Simulation summary

DFT-PBEsol gives ScY₃O₆ (R-3) (at 8 gigapascals) a calculated band gap of 4.83 eV.